## WSnC$_2$ [P3m1, #156]
DFT-PBEsol results
remark: doubtful: it includes the strain energy of another functional's geometry
formation energy from the elements: 0.84 eV atom⁻¹

## alpha-Ta$_5$Si$_3$, initial symmetry I4/mcm
MACE-MPA-0 (machine-learned potential) results
formation energy from the elements: -0.62 eV atom⁻¹
expt.: formation enthalpy = -76 kcal/mol (298 K)

## Th3Au4 [R-3]
DFT-r2SCAN results
formation energy from the elements: -0.73 eV atom⁻¹

## RbBi$_2$ [Fd-3m, #227]
DFT (LDA) results
formation energy from the elements: -0.39 eV atom⁻¹